DFT results

r2SCAN+SOC run on Cd7ZnS2Se6 in No. 6, neutral V_S center (next to 4 Cd), 32-atom supercell, referenced to the pure elements (remark: doubtful: it includes the strain energy of another functional's geometry) finished: formation enthalpy = 3.0 eV